substitutional Al on the Ru sublattice at the Σ7 (321)/[-111] STGB in CsCl-type RuAl, ruthenium site, 1.2 Å from the GB plane, single antisite in a boundary cell of 1.00 nm²
functional: r²SCAN
remark: not checked against measurements
solute segregation energy, referenced to a substitutional site in bulk RuAl (negative values favour segregation): -0.51 eV